Computed values

regular O atom near the interface of amorphous SiO2 on rutile SnO2(101), 3.7 Å into the amorphous SiO2 from interface 1, total charge +1, reaction: O-H → H on another O, sought towards the channel's middle by r2SCAN meta-GGA (remark: one path at one site in one model; a higher saddle may be missing; the reactants have a lower arrangement; only H's modes are counted; not checked against measurements) => zero-point vibrational energy (ZPVE) correction to the forward barrier height, with H -0.021 eV, zero-point energy of the transition state minus that of the reactant state, with deuterium -0.015 eV, ΔE_ZPE,rev (H) -0.019 eV, ZPE(transition state) − ZPE(final state) for deuterium -0.013 eV, ZPE correction to the reaction energy (H) -0.003 eV, difference in zero-point energy between products and reactants, with deuterium -0.002 eV
an O dangling bond (backed by one Si) near the interface of SiO2 on Si(110), 5.7 Å into the amorphous SiO2 from interface 1, total charge 0, reaction: O-H + H′2 → O-H′ + HH′ by r2SCAN meta-GGA (remark: one path at one site in one model; only H's modes are counted; the same calculation in HSE06 missed its lab check) => zero-point vibrational energy (ZPVE) correction to the forward barrier height, with H -0.047 eV, zero-point energy of the transition state minus that of the reactant state, with deuterium -0.033 eV, ΔE_ZPE,rev (H) -0.044 eV, ZPE(transition state) − ZPE(final state) for deuterium -0.031 eV, ZPE correction to the reaction energy (H) -0.003 eV, difference in zero-point energy between products and reactants, with deuterium -0.002 eV
O vacancy in the interfacial region of orthorhombic Hf0.5Zr0.5O2(100) on amorphous SiO2, 0.6 Å into the amorphous SiO2 from interface 1, total charge +2, reaction: H in the O vacancy + H on a nearby anion → the vacancy + H2 by r2SCAN meta-GGA (remark: one path at one site in one model; more than one step, with one saddle converged; the products have a lower arrangement; only H's modes are counted, with one too many at the saddle; not checked against measurements) => zero-point vibrational energy (ZPVE) correction to the forward barrier height, with H -0.151 eV, zero-point energy of the transition state minus that of the reactant state, with deuterium -0.107 eV, ΔE_ZPE,rev (H) -0.009 eV, ZPE(transition state) − ZPE(final state) for deuterium -0.006 eV, ZPE correction to the reaction energy (H) -0.142 eV, difference in zero-point energy between products and reactants, with deuterium -0.100 eV
ordinary Si–O bond in the vicinity of the interface of amorphous Al2O3 on amorphous SiO2, 0.4 Å into the amorphous Al2O3 from interface 1, total charge 0, reaction: Si-O + HF → Si-F + H-O by r2SCAN meta-GGA (remark: one path at one site in one model; an end point may not be fully relaxed; only H's modes are counted, with one too many at the saddle; not checked against measurements) => zero-point vibrational energy (ZPVE) correction to the forward barrier height, with H 0.025 eV, zero-point energy of the transition state minus that of the reactant state, with deuterium 0.018 eV, ΔE_ZPE,rev (H) 0.006 eV, ZPE(transition state) − ZPE(final state) for deuterium 0.004 eV, ZPE correction to the reaction energy (H) 0.019 eV, difference in zero-point energy between products and reactants, with deuterium 0.013 eV
O vacancy near the interface of amorphous Al2O3 on monolayer MoS2, 2.1 Å into the amorphous Al2O3 from interface 1, total charge +1, reaction: H in the O vacancy → the vacancy + H on a nearby anion by r²SCAN+rVV10 (remark: one path at one site in one model; an end point may not be fully relaxed; may include a change elsewhere in the stack; the path dips below its start; only H's modes are counted; not checked against measurements) => zero-point vibrational energy (ZPVE) correction to the forward barrier height, with H -0.036 eV, zero-point energy of the transition state minus that of the reactant state, with deuterium -0.026 eV, ΔE_ZPE,rev (H) -0.150 eV, ZPE(transition state) − ZPE(final state) for deuterium -0.106 eV, ZPE correction to the reaction energy (H) 0.114 eV, difference in zero-point energy between products and reactants, with deuterium 0.081 eV
V_O near the interface of SiO2 on Si0.75Ge0.25(001), Si0.75Ge0.25 lattice-matched in plane to Si, 2.0 Å into the amorphous SiO2 from interface 1, total charge +1, reaction: among the atoms of Si-H-Si, a step that breaks Si-H and forms Si-Si and O-H by r2SCAN meta-GGA (remark: one path at one site in one model; a more direct path may be much lower; the products have a lower arrangement; only H's modes are counted; not checked against measurements) => zero-point vibrational energy (ZPVE) correction to the forward barrier height, with H -0.075 eV, zero-point energy of the transition state minus that of the reactant state, with deuterium -0.053 eV, ΔE_ZPE,rev (H) -0.170 eV, ZPE(transition state) − ZPE(final state) for deuterium -0.120 eV, ZPE correction to the reaction energy (H) 0.095 eV, difference in zero-point energy between products and reactants, with deuterium 0.067 eV
dangling bond of Ge3≡Ge• type near the Ge(001)/GeO2 interface, 1.5 Å into the Ge from interface 2, total charge -1, reaction: Ge-H + H in a bond of the channel → bare Ge + H2 by r2SCAN meta-GGA (remark: one path at one site in one model; the bonds that change differ from those named; may include a change elsewhere in the stack; an end point may not be fully relaxed; the products have a lower arrangement; only H's modes are counted; not checked against measurements) => zero-point vibrational energy (ZPVE) correction to the forward barrier height, with H -0.110 eV, zero-point energy of the transition state minus that of the reactant state, with deuterium -0.078 eV, ΔE_ZPE,rev (H) -0.093 eV, ZPE(transition state) − ZPE(final state) for deuterium -0.066 eV, ZPE correction to the reaction energy (H) -0.017 eV, difference in zero-point energy between products and reactants, with deuterium -0.012 eV
Ga DB backed by three N atoms near the interface of SiO2 with the polar faces of Al0.25Ga0.75N, 0.6 Å into the Al0.25Ga0.75N from interface 1, the metal face, (0001), of Al0.25Ga0.75N against SiO2, total charge 0, reaction: among the atoms of Ga• + HCl, a step that breaks Ga-Cl, Ga-H, Ga-O and Cl-H and forms Al-Cl and O-H by r2SCAN meta-GGA (remark: one path at one site in one model; a more direct path may be much lower; may include a change elsewhere in the stack; only H's modes are counted, with one too many at the saddle; not checked against measurements) => zero-point vibrational energy (ZPVE) correction to the forward barrier height, with H 0.000 eV, zero-point energy of the transition state minus that of the reactant state, with deuterium 0.000 eV, ΔE_ZPE,rev (H) -0.150 eV, ZPE(transition state) − ZPE(final state) for deuterium -0.106 eV, ZPE correction to the reaction energy (H) 0.150 eV, difference in zero-point energy between products and reactants, with deuterium 0.106 eV
germanium dangling bond with two Si back-bonds and one Ge back-bond near the SiO2/Si0.5Ge0.5(001) interface, Si0.5Ge0.5 relaxed, 0.5 Å into the Si0.5Ge0.5 from interface 2, total charge -1, reaction: Ge-H + H in a bond of the channel → bare Ge + H2 by r2SCAN meta-GGA (remark: one path at one site in one model; the bonds that change differ from those named; may include a change elsewhere in the stack; only H's modes are counted; the same calculation in HSE06 missed its lab check) => zero-point vibrational energy (ZPVE) correction to the forward barrier height, with H -0.122 eV, zero-point energy of the transition state minus that of the reactant state, with deuterium -0.086 eV, ΔE_ZPE,rev (H) -0.011 eV, ZPE(transition state) − ZPE(final state) for deuterium -0.008 eV, ZPE correction to the reaction energy (H) -0.110 eV, difference in zero-point energy between products and reactants, with deuterium -0.078 eV
an In dangling bond (backed by two As and two O) near the interface of Al2O3 on In-terminated InAs(001), 1.0 Å into the InAs from interface 1, the upper cation-terminated (001) face of InAs against Al2O3, total charge +1, reaction: In-H + H in a bond of the channel → bare In + H2 by r2SCAN meta-GGA (remark: one path at one site in one model; the bonds that change differ from those named; may include a change elsewhere in the stack; only H's modes are counted; not checked against measurements) => zero-point vibrational energy (ZPVE) correction to the forward barrier height, with H -0.090 eV, zero-point energy of the transition state minus that of the reactant state, with deuterium -0.064 eV, ΔE_ZPE,rev (H) -0.131 eV, ZPE(transition state) − ZPE(final state) for deuterium -0.092 eV, ZPE correction to the reaction energy (H) 0.040 eV, difference in zero-point energy between products and reactants, with deuterium 0.028 eV
V_N near the Si3N4/Al0.25Ga0.75N interface on the polar faces of Al0.25Ga0.75N, 1.5 Å into the amorphous Si3N4 from interface 1, the metal face, (0001), of Al0.25Ga0.75N against Si3N4, total charge +1, reaction: the N vacancy + H2 → 2 H on its cations by r2SCAN meta-GGA (remark: one path at one site in one model; the bonds that change differ from those named; only H's modes are counted; not checked against measurements) => zero-point vibrational energy (ZPVE) correction to the forward barrier height, with H -0.071 eV, zero-point energy of the transition state minus that of the reactant state, with deuterium -0.050 eV, ΔE_ZPE,rev (H) -0.086 eV, ZPE(transition state) − ZPE(final state) for deuterium -0.061 eV, ZPE correction to the reaction energy (H) 0.015 eV, difference in zero-point energy between products and reactants, with deuterium 0.011 eV
regular Si–O bond, near-interface, SiO2 on 4H-SiC polar faces, 1.7 Å into the amorphous SiO2 from interface 1, the Si face, (0001), of 4H-SiC against SiO2, total charge 0, reaction: among the atoms of Si-O + HF, a step that breaks F-H and forms Si-F and O-H by r2SCAN meta-GGA (remark: one path at one site in one model; a more direct path may be much lower; only H's modes are counted, with one too many at the saddle; not checked against measurements) => zero-point vibrational energy (ZPVE) correction to the forward barrier height, with H -0.057 eV, zero-point energy of the transition state minus that of the reactant state, with deuterium -0.040 eV, ΔE_ZPE,rev (H) -0.078 eV, ZPE(transition state) − ZPE(final state) for deuterium -0.055 eV, ZPE correction to the reaction energy (H) 0.021 eV, difference in zero-point energy between products and reactants, with deuterium 0.015 eV
arsenic dangling bond backed by two gallium atoms in the vicinity of the interface of Al2O3 with arsenic-terminated GaAs(001), 0.7 Å into the GaAs from interface 1, the upper As-terminated (001) face of GaAs against Al2O3, total charge +1, reaction: As-H + H in a bond of the channel → bare As + H2 by r2SCAN meta-GGA (remark: one path at one site in one model; the bonds that change differ from those named; only one step of a longer route, starting from an intermediate; a lower spin state wasn't relaxed; only H's modes are counted, with one too many at the saddle; not checked against measurements) => zero-point vibrational energy (ZPVE) correction to the forward barrier height, with H -0.110 eV, zero-point energy of the transition state minus that of the reactant state, with deuterium -0.078 eV, ΔE_ZPE,rev (H) -0.044 eV, ZPE(transition state) − ZPE(final state) for deuterium -0.031 eV, ZPE correction to the reaction energy (H) -0.066 eV, difference in zero-point energy between products and reactants, with deuterium -0.047 eV
dangling bond of Si3≡Si• type near the Si(001)/HfO2 interface, 0.7 Å into the Si from interface 2, the lower (001) face of Si against HfO2, total charge 0, reaction: Si-H → H in one of that atom's back bonds by r2SCAN meta-GGA (remark: one path at one site in one model; the end is hardly a minimum; the products have a lower arrangement; only H's modes are counted, with one too many at the saddle; the same calculation in HSE06 missed its lab check) => zero-point vibrational energy (ZPVE) correction to the forward barrier height, with H -0.041 eV, zero-point energy of the transition state minus that of the reactant state, with deuterium -0.029 eV, ΔE_ZPE,rev (H) -0.027 eV, ZPE(transition state) − ZPE(final state) for deuterium -0.019 eV, ZPE correction to the reaction energy (H) -0.014 eV, difference in zero-point energy between products and reactants, with deuterium -0.010 eV
gallium dangling bond back-bonded to three arsenic atoms near the interface of Al2O3 with the (110) surface of In0.5Ga0.5As, 0.8 Å into the In0.5Ga0.5As from interface 2, the lower (110) face of In0.5Ga0.5As against Al2O3, total charge 0, reaction: Ga-H → H in one of that atom's back bonds by r2SCAN meta-GGA (remark: one path at one site in one model; the bonds that change differ from those named; only H's modes are counted; not checked against measurements) => zero-point vibrational energy (ZPVE) correction to the forward barrier height, with H -0.052 eV, zero-point energy of the transition state minus that of the reactant state, with deuterium -0.037 eV, ΔE_ZPE,rev (H) -0.060 eV, ZPE(transition state) − ZPE(final state) for deuterium -0.043 eV, ZPE correction to the reaction energy (H) 0.008 eV, difference in zero-point energy between products and reactants, with deuterium 0.006 eV
intact Si–N bond near the interface between Si3N4 and Si(001), 1.8 Å into the amorphous Si3N4 from interface 1, total charge 0, reaction: among the atoms of Si-N + H2O, a step that breaks Si-N and O-H and forms Si-O and N-H by r2SCAN meta-GGA (remark: one path at one site in one model; a more direct path may be much lower; only H's modes are counted, with one too many at the saddle; not checked against measurements) => zero-point vibrational energy (ZPVE) correction to the forward barrier height, with H -0.030 eV, zero-point energy of the transition state minus that of the reactant state, with deuterium -0.021 eV, ΔE_ZPE,rev (H) -0.029 eV, ZPE(transition state) − ZPE(final state) for deuterium -0.021 eV, ZPE correction to the reaction energy (H) -0.001 eV, difference in zero-point energy between products and reactants, with deuterium -0.001 eV